1. InGaZnO$_4$ (P2/m, monoclinic), Tc dopant on a Ga site, Ga and Zn ordered in rows, charge +3, spin 1/2, about Cs symmetry, nucleus: Ga with 5 O at 1.84 to 2.09 Å, 3.44 Å from the atom with the most spin, mean of 2 alike: r²SCAN on HSE06 geometries quadrupole coupling eQVzz/h of ⁶⁹Ga 42.5 MHz, net spin on the atom (in its Voronoi cell) 0.001 electrons
2. wurtzite GaN, Ti dopant on a Ga site, charge 0, spin 1/2, about Cs symmetry, nucleus: Ga with 4 N at 1.94 to 1.96 Å, 3.23 Å from the atom with the most spin, mean of 2 alike: r²SCAN on HSE06 geometries (remark: the sign means little, as η is near 1) quadrupole coupling eQVzz/h of ⁶⁹Ga 2.82 MHz
3. rutile SnO$_2$ (P4$_2$/mnm, tetragonal), Ga dopant on a Sn site, charge +1, spin 1, about C2v symmetry, nucleus: Ga with 6 O at 1.90 to 2.21 Å, part of the defect, 2.21 Å from the atom with the most spin: DFT-HSE06 quadrupole coupling eQVzz/h of ⁶⁹Ga 26.4 MHz, field-gradient asymmetry η 0.20, net spin on the atom (in its Voronoi cell) -0.013 electrons, net s spin on the atom (in its PAW sphere) -0.003 electrons, net p spin on the atom (in its PAW sphere) -0.008 electrons, net d spin on the atom (in its PAW sphere) -0.003 electrons
4. monoclinic Ga$_2$O$_3$, defect pair of a C dopant on an O site and a H interstitial, charge 0, spin 1/2, on the O site with 3 Ga at a mean 1.91 Å, about Cs symmetry, nucleus: Ga with 3 O at 1.84 to 1.88 Å and 1 C at 1.91 Å, 1.91 Å from the atom with the most spin: PBEsol on HSE06 geometries (remark: this charge is never the stable one) quadrupole coupling eQVzz/h of ⁶⁹Ga -36.0 MHz, net spin on the atom (in its Voronoi cell) 0.004 electrons